Simulation summary

[HSE06] LiBeVO4 in I-4, no. 82: computed band gap = 5.29 eV